DFT results

| formula | space group | system | method | magnetic moment per atom [μB/atom] |
|---|---|---|---|---|
| La4FeCo3Si4 | I-42m | - | PW91 | 0.03 |
| TlFe3Te3 | P6_3/m | +2.4% uniaxial deformation along [0001] | PBE | 0.89 |